GGA-PBEsol predicts that hexagonal Fe₃Sn (under uniaxial strain of +1% in the [11̄00] direction, other dimensions fixed) has a lowest zone-centre optic mode frequency (negative when imaginary) of 106.7 cm^-1.
GGA-PBEsol gives BaMgZrSe₄ (P4/nbm, no. 125) (+0.8% (001) biaxial strain) a static k value of 8.5.
HSE gives CoPt₄ (I4/mmm, no. 139) a computed bandgap of 0.00 eV.
HSE predicts that HfNbMo (Imma, no. 74) (remark: doubtful: it includes the strain energy of another functional's geometry) has a formation energy of -0.08 eV/atom.
GGA-PBEsol gives ZnSnF₆ (R3̄, no. 148) a static k value of 6.3.
HSE predicts that ZrGe (Cmcm, no. 63) (+3% (001) biaxial strain) has a computed bandgap of 0.00 eV. Experiment gives unstrained ZrGe (Pnma) a band gap of 0 eV (metallic, no gap).
GGA-PBEsol predicts that LuBiO₄ (P2/c, no. 13) has an elastic Debye temperature θ_D of 241.7 K.
r2SCAN+rVV10 predicts that GeHgSe₂ (R3m, no. 160) (with the lattice vectors of SnHgSe₂) has a mean distance to the closest neighbouring atom of 2.621 angstrom and an average distance from the Ge site to its 4 nearest neighbors of 2.664 angstrom.